{"formula": "La4PdZn", "sg": "P4/mcc, tetragonal", "case": "(1 0 1)-oriented surface, t_film = 7.0 Å", "xc": "PBEsol", "work function [eV]": 2.99}